Calculated properties

We ran DFT-r2SCAN on a neutral La vacancy (14-fold site) in Mg3La4 (Cmmm) (28-atom cell, Mg-rich) and found that its formation energy is 1.27 eV.
When a neutral Se-on-Te antisite defect (site 4 of 4) in Hg3Zn2SeTe4 (Imm2, No. 44) (30-atom supercell, referenced to the pure elements) is calculated with r²SCAN+D3(BJ), the formation energy is -0.27 eV.
We ran DFT-PBEsol on a neutral Mg vacancy (next to 5 Mg, 8 Ni and 1 Sc) in Mg3ScNi4 (P4/mmm, No. 123) (32-atom supercell, referenced to the pure elements) and found that its formation energy is 2.24 eV.
When a neutral Ga vacancy (next to 6 Ga, 4 Pt and 4 Ru) in Ru2PtGa3 (P4/mmm) (24-atom cell, from the pure elements) is calculated with PET-OMAD-S (machine-learned potential), the formation energy is 2.40 eV.
We ran PET-MAD-S 1.6 (machine-learned potential) on a neutral Ca vacancy (site 2 of 2) in Ca3Pd4Al4 (I-42m) (33-atom cell, from the pure elements) and found that its formation energy is 2.84 eV.
When a neutral S vacancy (site 4 of 5) in MgZn5S5Se (Cm) (36-atom cell, from the pure elements) is calculated with SG4 (remark: doubtful: it includes the strain energy of another functional's geometry), the formation energy is 3.77 eV.
We ran DFT-HSE06 on a neutral Ar interstitial in RaMnTeO6 (P312) (27-atom cell, from the pure elements) (remark: doubtful: it includes the strain energy of another functional's geometry) and found that its formation energy is 2.40 eV.
We ran PET-OMAD-S (machine-learned potential) on a neutral Ir-on-Zr antisite defect in BaZrIr (P4/nmm, No. 129) (24-atom supercell, referenced to the pure elements) and found that its formation energy is 1.42 eV.
When a neutral Cd vacancy (site 2 of 3) in Cd3Hg3Se2Te4 (P1, No. 1) (24-atom supercell, referenced to the pure elements) is calculated with WC (remark: doubtful: it includes the strain energy of another functional's geometry), the formation energy is 2.19 eV.
When neutral interstitial As in Ga2Al6As5Sb3 (Cm, No. 8) (48-atom supercell, referenced to the pure elements) is calculated with optB88-vdW (remark: doubtful: it includes the strain energy of another functional's geometry), the formation energy is 3.12 eV.
When a neutral Ta vacancy in BiTaO4 (bismuth tantalate) (Pnc2, No. 30) (24-atom supercell, referenced to the pure elements) is calculated with DFT-PBEsol, the formation energy is 14.11 eV.
We ran r²SCAN+D3(BJ)-ATM on a neutral Mg vacancy in MgZn2S2Te (P3m1, No. 156) (54-atom supercell, referenced to the pure elements) and found that its formation energy is 4.50 eV.